First-principles data

With r2SCAN+D3(BJ), we obtain for Te substituting for I in LaFBrI (R3m) (1 in 7) a lattice constant a of 4.238 Å, a lattice constant c of 22.53 Å, a mean distance from the doped site to its 6 nearest neighbours of 3.388 Å and a change in volume per atom of -0.049 %.
With r²SCAN, we obtain for V substituting for Ti in Hf2TiSiC4 (P3m1) (1 in 4) a lattice constant a of 3.394 Å, a lattice constant c of 10.97 Å, a mean distance from the doped site to its 4 nearest neighbours of 1.937 Å and a change in volume per atom of -0.993 %.
With PBEsol, we obtain for a (110) film of In2Sc3Mg (~8 Å thick) a lattice constant a of 4.995 Å, a lattice constant b of 10.47 Å, a mean distance to the nearest neighbour of 2.998 Å and a height between the outermost atoms of 5.302 Å.
Calculations on Sc substituting for La in orthorhombic LaGaO3 (Pnma) (1 in 8) with PBEsol yield a lattice constant a of 5.495 Å, a lattice constant b of 7.739 Å, a lattice constant c of 5.453 Å, a mean distance from the doped site to its 8 nearest neighbours of 2.399 Å and a change in volume per atom of -1.252 %.
With r²SCAN, we obtain for an antimony atom occupying a lead lattice site (Sb_Pb) (next to 6 S) in Pb3MgS2Se2 (R3m) (substitution level 1/12) a lattice constant a of 4.123 Å, a lattice constant c of 42.15 Å, a mean distance from the doped site to its 6 nearest neighbours of 2.910 Å and a change in volume per atom of 0.326 %.
With PBEsol, we obtain for InGa5P4As2 (Cm) a lattice constant a of 6.826 Å, a lattice constant b of 3.956 Å, a lattice constant c of 19.37 Å, a density of 4.680 g/cm³, a mean distance to the nearest neighbour of 2.386 Å and a mean distance from In to its 4 nearest neighbours of 2.495 Å.
With r²SCAN, we obtain for TiHf2N3 (P21/m) a lattice constant a of 5.442 Å, a lattice constant b of 3.151 Å, a lattice constant c of 7.681 Å and a β of the conventional cell of 90.17 °.
With r²SCAN, we obtain for an aluminum atom occupying a germanium lattice site (Al_Ge) (6-fold site) in V3TiC2Ge2 (P3m1) (substitution level 1/8) a lattice constant a of 2.996 Å, a lattice constant c of 12.45 Å, a mean distance from the doped site to its 6 nearest neighbours of 2.655 Å and a change in volume per atom of -0.008 %.